Calculated properties

We ran r2SCAN on NaBr2 (C2/m, monoclinic) and found that its E_form is -1.18 eV per atom.
We ran a study of an altermagnet's splitting in HSE06 (with r2SCAN's k-mesh correction) on CuNi(TeO3)2 (P2_1/m, monoclinic) (remark: from a coarse k-mesh) and found that its average altermagnetic spin splitting (HSE06) is 0.073 eV.
When LaGa2Al2 (I4/mmm, tetragonal) is calculated with r2SCAN, the mass per unit volume is 5.44 g cm⁻³, the atomization energy per atom is 3.91 eV per atom and the density of states at the Fermi energy is 0.45 per eV per atom.
We ran PBE on BaSn (Pm-3m, cubic) and found that its mass per unit volume is 5.55 g cm⁻³, its energy relative to the most stable decomposition products is 180 meV per atom, its atomization energy per atom is 3.06 eV per atom and its density of states at the Fermi energy is 0.69 per eV per atom.
When Cs2Tl3I6Br (P4mm, tetragonal) is calculated with HSE06, the calculated bandgap energy is 1.14 eV.
We ran r2SCAN on HgCdSb2 (P2_12_12_1, orthorhombic) and found that its magnetic moment is 0.00 μ_B/atom.
When CsNa2Pb2Cl7 (I4/mmm, tetragonal) is calculated with HSE06 under pressure (with r2SCAN's cells and pressures), the dE_g/d ln V of the lowest direct gap (HSE06) is 2.07 eV.
When SbTeF (P6_3mc, hexagonal) is calculated with r2SCAN+D4, the calculated bandgap energy is 1.28 eV.
When Li3Pd4In4 (Pm, monoclinic) is calculated with PBEsol, quasi-harmonic to first order, the direction-averaged linear CTE at 300 K from PBEsol is 15.6 10⁻⁶/K, the DFT-PBEsol average linear TEC in the range 300–1000 K is 16.5 10⁻⁶/K and the average Grüneisen parameter at 300 K (PBEsol) is 1.80.
When Ba3Zn2AlSi3 (P-62m, hexagonal) is calculated with r2SCAN, the mean atomic volume is 27.2 Å3/atom.
We ran r2SCAN+rVV10 on double perovskite Cs2AgAsCl6 (Fm-3m) and found that its E_form is -1.50 eV per atom.
When NaPO2F2 (Pnma, orthorhombic) is calculated with PBE0, the mean atomic volume is 15.1 Å3/atom.
We ran r2SCAN on ScB2CO6 (P1, triclinic) and found that its mean atomic volume is 10.8 Å3/atom.
When NHS2F6 (Imm2, orthorhombic) is calculated with rev-vdW-DF2, the mass per unit volume is 2.06 g cm⁻³ and the energy relative to the most stable decomposition products is 128 meV per atom.
As measured, CuAlSe2 (I-42d) has a band gap of 2.7 eV. We ran DD-r2SCANH with spin-orbit coupling on chalcopyrite copper aluminum diselenide and found that its calculated bandgap energy is 2.53 eV.
When Sc2Zr3Si4 (P2_1/c, monoclinic) is calculated with r2SCAN, the mass per unit volume is 4.75 g cm⁻³, the energy relative to the most stable decomposition products is 54 meV per atom, the atomization energy per atom is 5.73 eV per atom and the density of states at the Fermi energy is 0.77 per eV per atom.